Computed values

| Compound | Space group | Theory | Result |
|---|---|---|---|
| Au8Si | I4/mmm | DFT-r2SCAN | interband ε2 (3 eV) 8.6; interband ε2 (5 eV) 5.2 |
| In4SnTe3 | No. 140 | r²SCAN+rVV10 | interband ε2 (0.5 eV) 10; interband ε2 (0.75 eV) 25; interband ε2 (1 eV) 26; interband ε2 (1.25 eV) 31; interband ε2 (1.5 eV) 44; interband ε2 (2 eV) 46 |
| Sr2Pd3AuZn4 | P-4m2 | DFT-r2SCAN | interband ε2 (3 eV) 6.0; interband ε2 (5 eV) 3.1 |
| NiAuSn | No. 216 | DFT-r2SCAN | interband ε2 (0.5 eV) 36; interband ε2 (0.75 eV) 25; interband ε2 (1 eV) 8.6; interband ε2 (1.25 eV) 7.0; interband ε2 (1.5 eV) 13; interband ε2 (2 eV) 13 |
| Ca4Zn3Ga | R-3m | DFT-r2SCAN | interband ε2 (0.5 eV) 28; interband ε2 (0.75 eV) 13; interband ε2 (1 eV) 9.8; interband ε2 (1.25 eV) 7.6; interband ε2 (1.5 eV) 7.0; interband ε2 (2 eV) 10 |
| Sr3GaAl3 | C2/m | DFT-r2SCAN | interband ε2 (0.5 eV) 32; interband ε2 (0.75 eV) 27; interband ε2 (1 eV) 23; interband ε2 (1.25 eV) 20; interband ε2 (1.5 eV) 19; interband ε2 (2 eV) 16 |
| ZrAgAu | P-6m2 | DFT-r2SCAN | interband ε2 (3 eV) 9.0; interband ε2 (5 eV) 9.1 |
| Sc2Pt2In3Al | No. 8 | DFT-r2SCAN | interband ε2 (0.5 eV) 35; interband ε2 (0.75 eV) 27; interband ε2 (1 eV) 31; interband ε2 (1.25 eV) 34; interband ε2 (1.5 eV) 27; interband ε2 (2 eV) 19 |
| MgZn5 | P6/mmm | DFT-r2SCAN | interband ε2 (0.5 eV) 69; interband ε2 (0.75 eV) 56; interband ε2 (1 eV) 63; interband ε2 (1.25 eV) 44; interband ε2 (1.5 eV) 26; interband ε2 (2 eV) 22 |
| Pd7GaAs2Te2 | I4/mmm | DFT-r2SCAN | interband ε2 (3 eV) 9.3; interband ε2 (5 eV) 5.0 |
| YAgSn2 | No. 123 | DFT-r2SCAN | interband ε2 (0.5 eV) 84; interband ε2 (0.75 eV) 56; interband ε2 (1 eV) 41; interband ε2 (1.25 eV) 28; interband ε2 (1.5 eV) 29; interband ε2 (2 eV) 18 |
| L12 HfPt3 | - | DFT-r2SCAN | interband ε2 (0.5 eV) 0.00; interband ε2 (0.75 eV) 0.07; interband ε2 (1 eV) 4.1; interband ε2 (1.25 eV) 14; interband ε2 (1.5 eV) 23; interband ε2 (2 eV) 42 |
| Mg5Pd | No. 51 | DFT-r2SCAN | interband ε2 (3 eV) 4.3; interband ε2 (5 eV) 1.8 |
| Fe4CoPtSi2 | No. 115 | DFT-r2SCAN | interband ε2 (3 eV) 11; interband ε2 (5 eV) 9.0 |
| HfZr3Pd4 | No. 6 | DFT-r2SCAN | interband ε2 (0.5 eV) 71; interband ε2 (0.75 eV) 46; interband ε2 (1 eV) 36; interband ε2 (1.25 eV) 30; interband ε2 (1.5 eV) 25; interband ε2 (2 eV) 19 |
| Y2MgRh4Si3 | P-4m2 | DFT-r2SCAN | interband ε2 (3 eV) 9.5; interband ε2 (5 eV) 6.1 |
| Sc4Ir2ZnGa | No. 166 | DFT-r2SCAN | interband ε2 (0.5 eV) 48; interband ε2 (0.75 eV) 35; interband ε2 (1 eV) 36; interband ε2 (1.25 eV) 24; interband ε2 (1.5 eV) 16; interband ε2 (2 eV) 8.2 |
| CaCuIn4 | No. 63 | DFT-r2SCAN | interband ε2 (3 eV) 12; interband ε2 (5 eV) 3.8 |
| BaCoGa3 | No. 221 | DFT-r2SCAN | interband ε2 (3 eV) 21; interband ε2 (5 eV) 5.3 |
| Sr2Ag4ZnAl3 | No. 115 | DFT-r2SCAN | interband ε2 (0.5 eV) 75; interband ε2 (0.75 eV) 45; interband ε2 (1 eV) 31; interband ε2 (1.25 eV) 27; interband ε2 (1.5 eV) 18; interband ε2 (2 eV) 13 |
| YAu8In2 | C2/m | DFT-r2SCAN | interband ε2 (3 eV) 7.7; interband ε2 (5 eV) 5.4 |
| CaRu2SiP | No. 107 | DFT-r2SCAN | interband ε2 (0.5 eV) 24; interband ε2 (0.75 eV) 17; interband ε2 (1 eV) 16; interband ε2 (1.25 eV) 15; interband ε2 (1.5 eV) 12; interband ε2 (2 eV) 17 |
| TiCoIr2 | No. 123 | DFT-r2SCAN | interband ε2 (0.5 eV) 85; interband ε2 (0.75 eV) 58; interband ε2 (1 eV) 40; interband ε2 (1.25 eV) 31; interband ε2 (1.5 eV) 32; interband ε2 (2 eV) 29 |
| MoNiP | No. 62 | DFT-r2SCAN | interband ε2 (3 eV) 18; interband ε2 (5 eV) 9.8 |
| hcp Au | P63/mmc | DFT-r2SCAN | interband ε2 (0.5 eV) 0.04; interband ε2 (0.75 eV) 0.08; interband ε2 (1 eV) 0.19; interband ε2 (1.25 eV) 0.60; interband ε2 (1.5 eV) 0.92; interband ε2 (2 eV) 2.6 |
| BaPt2ZnIn | No. 119 | DFT-r2SCAN | interband ε2 (3 eV) 12; interband ε2 (5 eV) 4.3 |
| Y6Mg23Ru | No. 225 | DFT-r2SCAN | interband ε2 (0.5 eV) 122; interband ε2 (0.75 eV) 81; interband ε2 (1 eV) 50; interband ε2 (1.25 eV) 51; interband ε2 (1.5 eV) 29; interband ε2 (2 eV) 19 |
| La5Ga5Al2 | No. 12 | DFT-r2SCAN | interband ε2 (0.5 eV) 53; interband ε2 (0.75 eV) 38; interband ε2 (1 eV) 31; interband ε2 (1.25 eV) 27; interband ε2 (1.5 eV) 23; interband ε2 (2 eV) 20 |
| Y4CSe3 | No. 139 | DFT-r2SCAN | interband ε2 (3 eV) 4.5; interband ε2 (5 eV) 7.6 |
| Hf3Zr3NiSn2 | No. 189 | DFT-r2SCAN | interband ε2 (0.5 eV) 48; interband ε2 (0.75 eV) 25; interband ε2 (1 eV) 20; interband ε2 (1.25 eV) 22; interband ε2 (1.5 eV) 25; interband ε2 (2 eV) 17 |
| Co3GeSi2 | No. 191 | DFT-r2SCAN | interband ε2 (0.5 eV) 12; interband ε2 (0.75 eV) 12; interband ε2 (1 eV) 15; interband ε2 (1.25 eV) 13; interband ε2 (1.5 eV) 28; interband ε2 (2 eV) 19 |
| La4Rh3Zn | No. 25 | DFT-r2SCAN | interband ε2 (0.5 eV) 73; interband ε2 (0.75 eV) 44; interband ε2 (1 eV) 26; interband ε2 (1.25 eV) 25; interband ε2 (1.5 eV) 24; interband ε2 (2 eV) 21 |